We ran r²SCAN on an O atom (bonded to 1 In and 3 Zn; 3.10 Å from the defect) at an O vacancy holding two H (charge +2; as one H on metal and a hydroxyl; the missing O was bonded to 2 In and 1 Zn; nearest metals Zn at 1.9 Å, In at 2.0 Å, In at 2.0 Å, In at 3.2 Å and Zn at 3.9 Å) in a-InZnO (In:Zn = 1:2) (remark: not checked against measurements; a learned potential made the glass; without the cell's charged background, about 0.2 eV higher per unit of positive charge; with the core hole its sign may differ) and found that its initial-state ΔBE(O 1s) vs. the O mean in the defect-free film is 0.39 eV and its initial-state O 1s core-level binding energy shift relative to the same atom in the defect-free structure is 0.11 eV.
When a Li interstitial (Li<sub>i</sub>) in W<sub>2</sub>C (tungsten semicarbide) [P-31m] is calculated with PBEsol on r²SCAN geometries (remark: not checked against measurements), the dissolution energy of Li, referenced to bulk Li is 2.72 eV.
When Ti_Ta in a-Ta<sub>39</sub>Al<sub>14</sub>N<sub>47</sub> (site-averaged) is calculated with RPBE on r²SCAN geometries (remark: not checked against measurements; a learned potential made the glass), the substitutional energy with respect to bulk titanium and bulk tantalum is -0.92 eV.
When an O atom (bonded to 3 Zn at 1.97 to 2.00 Å and 1 In at 2.27 Å; 4.6 Å from the defect's centre; 3.3 Å into the amorphous InGaZn4O7 from the interface) at an O vacancy with added N (charge +1; 0.2 Å into the amorphous HfO2 from the interface) in a stack of HfO<sub>2</sub> on InGaZn<sub>4</sub>O<sub>7</sub> (both amorphous) is calculated with r²SCAN ΔSCF on HSE06 geometries (remark: atoms' shifts narrowly missed their lab check; one small model of the interface), the ΔBE (O 1s, same atom, with defect minus without) is 0.09 eV.
When one impact of a neutral 50 eV Ar atom on monolayer of MoS2 (incident at 75° from the normal, on a line that passes 1.74 Å from S at the top and 1.81 Å from S at the top, slab at 0 K) is calculated with r²SCAN molecular dynamics (remark: the error in the total energy is over a tenth of the energy lost; one trajectory, not a mean), the kinetic energy of all atoms neither sputtered nor reflected at the end of the run (188 fs) is 1.42 eV, the change in potential energy ΔU at the end of the trajectory, t = 188 fs is 2.13 eV and the cumulative energy removed by heat-bath damping at the end of the run (t = 188 fs) is 0.15 eV.
We ran HSE06 ΔSCF on r²SCAN+rVV10 geometries on a surface Hf atom (bonded to 5 F and 3 O; 2.0 Å below the adsorbate-free surface's top heavy atom) beside intact adsorbed SiMe3(OMe) on monoclinic HfO<sub>2</sub>(-111) fluorinated to 18.3 F atoms/nm² (surface coverage 0.76 nm⁻²) (remark: its lab check passed, but had no case like this; the surface is metastable, as it has a lower form; a bond of the surface opens; less sure for a transition metal in a compound) and found that its E<sub>B</sub>(Hf 4f7/2) − E<sub>B</sub>(substrate Hf 4f7/2) is 0.81 eV.
When o-ZrO<sub>2</sub> (Pca2₁, polar) with 3.12% of O sites vacant and uncompensated (Zr<sub>32</sub>O<sub>62</sub> supercell in its lowest-energy orientation, clamped to the -2% biaxially strained (001) plane of the polar phase) is calculated with r²SCAN (remark: not checked against measurements), the pseudocubic short-axis length is 4.972 Å, the intermediate axis length of the pseudocubic unit cell is 5.177 Å and the longest edge of the pseudocubic cell is 5.296 Å.
When CHCCHCC adsorbed on Al/Ru-terminated RuAl(110) is calculated with optB88-vdW//rev-vdW-DF2 (remark: the same calculation in rev-vdW-DF2 missed its lab check), the formation energy referenced to gas-phase CH<sub>4</sub> and H<sub>2</sub> is 6.00 eV.